Formula & Space group & System & Method & Remark & Result & experiment \\
\hline
MgAl2Se4 & - & Ge substituting for Al in a sheet, 1 out of 8 & r2SCAN & - & length of lattice vector a 3.914 Å; thickness excluding van der Waals radii 9.579 Å; average distance from the dopant site to its 4 nearest neighbors 2.540 Å; per-atom area change ΔA/A_0 1.327 % & - \\
La2Pt3PdSn2 & P3m1 & (11-20) slab, thickness t = 9.2 Å & HSE06 & doubtful: it includes the strain energy of another functional's geometry & surface energy γ 1.11 J m⁻² & - \\
Sc4SnSbTe2 & P2/m & - & r2SCAN & - & density of electronic states g(E) within roughly 0.4 eV on either side of the Fermi level 0.364 states/eV per atom & - \\
hafnium dioxide & Pbcn & N substituting for O, 1 out of 16 & revPBE0 & doubtful & computed largest eigenvalue gap in the neighborhood of the Fermi level 3.638 eV & undoped HfO2 (phase not stated): band gap 5.8 eV (approximate value) \\